Q: What does PBEsol+D3(BJ) give for AgHgSCl (Pmma, no. 51) (remark: doubtful)?
A: The direction-averaged hole mass m_h (harmonic mean) is 1.731 m_0.

Q: What does PBEsol give for Li2ZnGeO4 (Pmn2_1, no. 31)?
A: The direction-averaged hole mass m_h (harmonic mean) is 1.327 m_0, the isotropic shear modulus μ (Hill approximation) is 43.08 GPa, the VRH-averaged elastic modulus E is 111.6 GPa, the polycrystalline Poisson's ratio ν (Hill average) is 0.295 and the speed of sound (longitudinal, polycrystalline) is 5.960 km s⁻¹.

Q: What does r2SCAN give for Fr3Y2LuS6 (C2/m)?
A: The direction-averaged hole mass m_h (harmonic mean) is 0.616 m_0, the isotropic shear modulus μ (Hill approximation) is 27.83 GPa, the VRH-averaged elastic modulus E is 69.36 GPa, the FrLuS2–FrYS2 mixing energy (R-3m endmembers as reference) is 0.838 meV/atom, the polycrystalline Poisson's ratio ν (Hill average) is 0.246 and the speed of sound (longitudinal, polycrystalline) is 3.810 km s⁻¹.

Q: What does r²SCAN+D3(BJ) give for ReSeTe (P-1, no. 2)?
A: The direction-averaged hole mass m_h (harmonic mean) is 0.591 m_0.

Q: What does r2SCAN give for Ba2SiS4 (Ama2)?
A: The direction-averaged hole mass m_h (harmonic mean) is 1.303 m_0.

Q: What does N12 give for KCdSbCl6 (P312) (remark: doubtful)?
A: The direction-averaged hole mass m_h (harmonic mean) is 6.456 m_0.

Q: What does r²SCAN+D3(BJ) give for CdHg3O4 (Pm, no. 6)?
A: The direction-averaged hole mass m_h (harmonic mean) is 1.153 m_0 and the 50th-percentile optical transition energy is 5.069 eV.

Task: estimate the N12 result for Na4GaI5 (C2/m).
Answer: direction-averaged hole mass m_h (harmonic mean) 1.131 m_0

Q: What does rVV10 give for a 2D form of MoSSe (Pnnm, no. 58) (thickness of 3 layers)?
A: The direction-averaged hole mass m_h (harmonic mean) is 0.927 m_0.

Task: estimate the PBEsol result for Sc5AgSe4S4 (Imm2) (remark: doubtful: two programs disagree under PBEsol).
Answer: direction-averaged hole mass m_h (harmonic mean) 1.212 m_0

Q: What does r²SCAN+D3(BJ) give for W3Se5Te (Cm)?
A: The direction-averaged hole mass m_h (harmonic mean) is 0.887 m_0.

Q: What does LDA give for TeSeO4 (C2221) (remark: doubtful)?
A: The direction-averaged hole mass m_h (harmonic mean) is 2.038 m_0.